DFT results

When a two-dimensional (2D) nanosheet of ordered AgBr0.5I0.5 in P63mc, hexagonal (1L) is calculated with PBE0@PBE (remark: doubtful), the electron affinity is 3.69 eV.
When a (010)-oriented surface of Ti2Se3 in P21/m, monoclinic (5.3 Å thick) is calculated with DFT (r2SCAN), the electron affinity is 4.83 eV.
We ran hybrid DFT (HSE06) on a (110)-oriented surface of YAgSnTe3 in P21/m, monoclinic (7.6 Å thick) and found that its electron affinity is 3.74 eV.
When the (11-20) surface of CdZn2STe2 in P3m1 (8.5 Å film) is calculated with PBEsol+D3(BJ), the electron affinity is 3.72 eV.
When a two-dimensional (2D) nanosheet of Zr2Sn3S7Se3 in Cm, monoclinic (1L) is calculated with HISS, the electron affinity is 5.17 eV.
When a (001)-oriented surface of Na2HgF4 in C2/m, monoclinic (15.3 Å thick) is calculated with hybrid DFT (HSE06), the electron affinity is 3.44 eV.
We ran hybrid DFT (HSE06) on a (100)-oriented surface of uranium trioxide (UO3) in P212121, orthorhombic (7.8 Å thick) and found that its electron affinity is 4.38 eV.
We ran hybrid DFT (HSE06) on the (010) surface of Zn5S2SeTe2 in Cm (6.0 Å film) and found that its electron affinity is 3.25 eV.
We ran DFT (r2SCAN) on a (100)-oriented surface of ordered Cd0.4Zn0.6S0.2Se0.8 in C2, monoclinic (4.6 Å thick) and found that its electron affinity is 4.58 eV.
When a (11-20)-oriented surface of ordered Ga0.75Al0.25P0.5Sb0.5 in R3m, rhombohedral (10.2 Å thick) is calculated with hybrid DFT (HSE06), the electron affinity is 4.09 eV.
We ran HISS on a (101)-oriented surface of Zr2N2O in I4/mmm, tetragonal (7.5 Å thick) and found that its electron affinity is 1.96 eV.
We ran PBEsol+D3(BJ) on a (010)-oriented surface of K2HSBr in P21/m, monoclinic (14.4 Å thick) and found that its electron affinity is 1.86 eV.
We ran hybrid DFT (HSE06) on the (11-20) surface of Ba2Ag2AsSb in P-6m2 (9.4 Å film) and found that its electron affinity is 2.70 eV.
When a (010)-oriented surface of ordered Ga0.4Al0.6As0.8Sb0.2 in Imm2, orthorhombic (4.1 Å thick) is calculated with hybrid DFT (HSE06), the electron affinity is 3.51 eV.
When a (110)-oriented surface of BaSnNb2O8 in C2/m, monoclinic (10.0 Å thick) is calculated with DFT (LDA), the electron affinity is 2.97 eV.
We ran DFT (PBEsol) on the (11-20) surface of YTlGeBr6 in P312 (14.4 Å film) and found that its electron affinity is 3.23 eV.